When Nb3SeICl6 [P3m1] is calculated with r2SCAN+rVV10, the E_form is -1.49 eV/atom. We ran r²SCAN on NpCo2B6 [Immm] and found that its E_form is -0.48 eV/atom. When BaNiAs [P2₁3] is calculated with r²SCAN, the E_form is -0.85 eV/atom. We ran r²SCAN on Ni3Ir [R-3m] and found that its E_form is 0.06 eV/atom. When BaHoAuTe₃ [Cmcm] is calculated with r2SCAN+rVV10, the E_form is -1.44 eV/atom. When MnPtZn₂ [Pmmn] is calculated with r²SCAN, the E_form is -0.49 eV/atom. We ran r2SCAN+rVV10 on BaAgBiSe₃ [P2₁/m] and found that its E_form is -1.03 eV/atom. We ran r²SCAN on RbMgInF₆ [Imma] and found that its E_form is -3.22 eV/atom. When C₂₂H₁₆Cl₂N₆O₄ [P-1] is calculated with r2SCAN+rVV10, the E_form is -0.10 eV/atom. We ran r²SCAN on HfP2 [P4/nmm] and found that its E_form is -0.98 eV/atom. We ran r²SCAN on La₆Zn₅In [Cmmm] and found that its E_form is -0.37 eV/atom. We ran r²SCAN on distrontium magnesium disilicate [P2₁/c] and found that its E_form is -3.22 eV/atom. When Sr2MgSi2O7 (P-421m) is measured, the formation enthalpy is -921.74 kcal/mol (298 K). When Ca₂BiSbO₆ [R-3] is calculated with r²SCAN, the E_form is -2.22 eV/atom. When La3Mg4Ni4 [Immm] is calculated with r²SCAN, the E_form is -0.17 eV/atom. We ran r²SCAN on Eu2NiRhIn4 [Amm2] and found that its E_form is -0.56 eV/atom. When C13H15FN2O3 [P-1] is calculated with r2SCAN+rVV10, the E_form is -0.23 eV/atom. When Sc6Cu2Al [Immm] is calculated with r²SCAN, the E_form is -0.23 eV/atom. We ran r2SCAN+U on AgVO(AsO4) [P21/c] and found that its E_form is -1.63 eV/atom. When ordered Y₄Sn₂.₅Ge₀.₅ [I-4] is calculated with r²SCAN, the E_form is -0.90 eV/atom. When LaAu₉Sn₂ [R-3m] is calculated with r²SCAN, the E_form is -0.22 eV/atom. When Mg₂FeIrO₆ [R3] is calculated with r2SCAN+U, the E_form is -1.94 eV/atom. When GaGeSb [R-3m] is calculated with r2SCAN+rVV10, the E_form is -0.04 eV/atom. We ran r²SCAN on YScPdPt [Amm2] and found that its E_form is -1.09 eV/atom. We ran r2SCAN+U on WP₄O₁₂ [C2/c] and found that its E_form is -2.25 eV/atom. We ran r2SCAN+U on Na₂UNbO₆ [P4mm] and found that its E_form is -2.92 eV/atom. We ran r²SCAN on Nb₂MoMn [Pmma] and found that its E_form is -0.02 eV/atom. When La₆RhIr₂Pd [R3] is calculated with r²SCAN, the E_form is -0.70 eV/atom. When Ag₅Al [C2/m] is calculated with r²SCAN, the E_form is -0.03 eV/atom. We ran r2SCAN+rVV10 on La₃Mg₂Sb₆ [C2/m] and found that its E_form is -1.01 eV/atom. We ran r²SCAN on CaCuScSeS₂ [Cmcm] and found that its E_form is -1.74 eV/atom. We ran r2SCAN+rVV10 on Ra₃PoSe₂ [P-3m1] and found that its E_form is -2.07 eV/atom. We ran r2SCAN+rVV10 on K3La2BiTe6 [C2/m] and found that its E_form is -1.40 eV/atom.